{"compound": "HF adsorbed on bare α-quartz SiO2(0001) with siloxane-bridge termination", "system": "undissociated, 0.70 molecules/nm²", "method": "RPA@PBEsol//r2SCAN+rVV10", "remark": "not checked against measurements", "binding energy to the surface (negative if bound) [eV]": -0.16}